Simulation summary

[Stillinger-Weber (force field)] Hg3STe2 (Cc): bulk elastic modulus = 49 GPa
[DFT (LDA)] ordered Si2.5Ge1.5C (R3m, rhombohedral): density of states within about 0.2 eV of the Fermi energy = 0.165 states/eV per atom
[rev-vdW-DF2] ruthenium zirconium germanide Ru2ZrGe (P4/mmm, tetragonal): calculated VBM–CBM gap = 0.0 eV
[vdW-DF-C09] Rh4CuAl5 (P-6m2): formation enthalpy = -0.6 eV per atom
[PET-OMat-S (machine-learned potential)] Sn5S2Te3 (C2/m), on the lattice of Ge5S2Te3 (remark: without LO-TO splitting): top zone-centre optical mode = 216 cm⁻¹
[DFT-PBEsol] Sr-Pd-Ag compound Sr2PdAg (R3m, rhombohedral): C13 = 9.72 GPa, C33 = 22.15 GPa, C44 = 6.12 GPa, ν (Hill average) = 0.336, longitudinal sound velocity vl (polycrystalline) = 2.739 km s⁻¹, S-wave velocity of the polycrystalline material = 1.360 km s⁻¹
[HSE06+D3] GeS2 (Ibam, orthorhombic), on the lattice of SiS2: calculated VBM–CBM gap = 3.2 eV; vs experiment: unstrained GeS2 (amorphous): optical gap 3.07 eV
[GW (G0W0 from r²SCAN)] Ti2Pt2GeSi (R3m), -1.5% uniaxial strain along [0001]: calculated direct gap Eg,dir = 1.797 eV